Crystal	Theory	Remark	Result
InxAl1−xAs (x = 0.6875)/InxAl1−xAs (x = 0.5625) heterostructure on a (001) InP substrate	HSE06 + spin-orbit coupling	-	conduction band offset ΔEc (positive if lower in In0.6875Al0.3125As) 0.179 eV; valence band offset ΔEv (positive if lower in In0.5625Al0.4375As) 0.111 eV; computed band gap Eg of In0.6875Al0.3125As 1.003 eV; computed band gap Eg of In0.5625Al0.4375As 1.293 eV
TiN on ZnS(110)	r²SCAN with HSE06 band edges	this method failed a lab check: a barrier's change between two contacts on one III–V crystal; this method failed a lab check: a barrier's change between two nitrides or other such compounds on Si or Ge	electron barrier height 1.24 eV; hole barrier height 2.11 eV
YSe on β-Ga2O3(001)	r2SCAN meta-GGA	-	interfacial energy -2.82 J/m2
Si(110)/KPrO2(10-14) stack	r²SCAN+rVV10 with HSE06 band edges	4f levels left out	valence band offset ΔEv (positive if lower in KPrO2) 1.77 eV; conduction band offset ΔEc (positive if lower in KPrO2) -2.14 eV
a-Nb2Si2O9/InGaSb2 interface	dielectric-dependent PBE0	a learned potential made the glass; this method failed its lab check	computed Eg (insulator) 6.696 eV
TlF(001)/MgMoN2(10-10) stack	r²SCAN+rVV10 with HSE06 band edges	-	valence band offset ΔEv (positive if lower in MgMoN2) -3.19 eV; conduction band offset ΔEc (positive if lower in MgMoN2) -0.97 eV
RhTe on ZnO(0001)	r²SCAN with HSE06 band edges	this method failed its lab check	electron barrier height -0.51 eV; hole barrier height 3.01 eV
AlAs(110)/AlInAs2(112) [zincblende (110)] stack	r²SCAN+rVV10 with dielectric-dependent hybrid r²SCAN band edges	not checked against measurements	valence band offset ΔEv (positive if lower in AlInAs2) -0.53 eV; conduction band offset ΔEc (positive if lower in AlInAs2) 0.12 eV
YMg(100) grown on Sn(100)	r²SCAN+rVV10	-	ideal work of separation 2.34 J/m2; shortest nearest-neighbor distance across the interface 2.97 Å; work function difference (YMg minus Sn) -1.04 eV
Fe(110) on top of rock salt-type TaN(001)	r²SCAN+rVV10	-	Young–Dupré contact angle 77 degrees; interfacial distance 2.11 Å
crystalline Pt3Al on amorphous HfO2 with 7 O/nm² between them	r²SCAN with HSE06 band edges	a learned potential made the glass; doubtful	hole barrier height 1.992 eV
Si3Ge(112) [diamond structure (110)]/cubic CdSe(110) stack	r²SCAN+rVV10 with HSE06 band edges	-	valence band offset ΔEv (positive if lower in CdSe) 1.70 eV; conduction band offset ΔEc (positive if lower in CdSe) 1.14 eV
a-HfO2 covered by crystalline AgNi, interfacial oxygen 2 nm⁻²	r2SCAN meta-GGA	a learned potential made the glass	workfunction of the detached gate metal 5.146 eV; unrelaxed W_sep 1.850 J/m2
P42/nmc HfO2(001) on Pnma Ca2Sn(001)	r²SCAN+rVV10 with HSE06 band edges	-	valence band offset ΔEv (positive if lower in Ca2Sn) -5.74 eV; conduction band offset ΔEc (positive if lower in Ca2Sn) 0.19 eV
Sc2C(10-10) grown on Ca4Bi2O(001)	r²SCAN+rVV10	-	shortest nearest-neighbor distance across the interface 2.61 Å; interface dipole Δ -0.01 eV
Pm-3m ScPt(110) on P-4m2 InGaSb2(100) [zincblende (110)]	r²SCAN+rVV10	-	shortest nearest-neighbor distance across the interface 2.72 Å; interface dipole Δ -0.77 eV
Hf2Pd on N-terminated diamond(110)	r²SCAN with HSE06 band edges	this method failed its lab check	electron barrier height 2.66 eV; hole barrier height 2.63 eV
Nb4O5(101) on Li3P(10-11)	r²SCAN+rVV10 with HSE06 band edges	this method failed a lab check: a barrier's change between two metals on one substrate	electron barrier height -0.25 eV; hole barrier height 1.54 eV
ScAlCO(11-20)/CsICl2(10-11) stack	r²SCAN+rVV10 with HSE06 band edges	-	valence band offset ΔEv (positive if lower in CsICl2) 2.51 eV; conduction band offset ΔEc (positive if lower in CsICl2) 0.48 eV
La5Si3 on Si(111), with interfacial P	r²SCAN with HSE06 band edges	this method failed its lab check	electron barrier height 0.39 eV; hole barrier height 0.73 eV
Pt(001) on Zr-ended SrZrO3(101) (orthorhombic perovskite structure)	r²SCAN+rVV10	this method failed a lab check: a work of adhesion's change between two substrates	ideal work of separation 1.73 J/m2; adhesion energy Wad (capped at twice the metal's surface energy) 1.73 J/m2; Young–Dupré contact angle 108 degrees
W(110) on top of ZrC(001)	r²SCAN+rVV10	-	ideal work of separation 3.67 J/m2; adhesion energy Wad (capped at twice the metal's surface energy) 3.67 J/m2; Young–Dupré contact angle 93 degrees; interfacial distance 1.63 Å
a-HfO2 covered by crystalline Ti3ScN4	r2SCAN meta-GGA	a learned potential made the glass; this method failed its lab check	eWF 3.732 eV
Si/Si1−xGex (x = 0.28125) heterostructure on a (001) Si substrate	HSE06 + spin-orbit coupling	-	conduction band offset ΔEc (positive if lower in Si) 0.089 eV; valence band offset ΔEv (positive if lower in Si0.71875Ge0.28125) -0.297 eV; computed band gap Eg of Si 1.123 eV; computed band gap Eg of Si0.71875Ge0.28125 0.915 eV